Calculated properties

At the r2SCAN+rVV10 level, monoclinic tungsten pentafluoride (WF5) (C2/c, No. 15) shows a DOS within ~0.4 eV of E_F of 0.547 states/eV per atom and a Γ-point frequency of the computational cell's topmost phonon branch of 729.5 1/cm.
At the r2SCAN+rVV10 level, CuSiO3 (Pmma) (remark: not the ground state) shows a maximum atom-resolved spin moment of 0.723 Bohr magnetons.
According to HSE06, monoclinic MgCu2GeSSe3 (Cm, No. 8) (at 2 GPa) has a calculated direct gap E_g,dir of 1.553 eV.
According to PBEsol, orthorhombic Cs2GeP2 (Ibam, No. 72) (-2.4% biaxial strain in the (100) plane) has an energy relative to the unstrained structure of 6.758 meV per atom and an average of the two in-plane principal stresses (tension taken as positive) of -1.386 GPa.
According to HISS+SOC, tetragonal ZnAu2GeTe4 (I-4, No. 82) has an atomic volume of 29 Å³/atom.
According to r2SCAN, monoclinic hafnium molybdenum titanium silicide HfMoTi2Si4 (Pm, No. 6) has a DOS within ~0.2 eV of E_F of 0.489 states/eV per atom.
According to PBEsol, hexagonal niobium tantalum ruthenium carbide NbTaRuC (P-6m2, No. 187) has a DOS within ~0.2 eV of E_F of 0.590 states/eV per atom, a polycrystalline shear modulus in the Voigt-Reuss-Hill approximation of 99.01 GPa, an aggregate Young's modulus Y (VRH) of 264.5 GPa, a C11 of 424.7 GPa, a C12 of 193.6 GPa and a C13 of 171.3 GPa.
According to PET-OMat-S (machine-learned potential), tetragonal CsNaMg2Bi2 intermetallic (P4mm, No. 99) (remark: without LO-TO splitting) has a top zone-centre optical mode of 234 1/cm.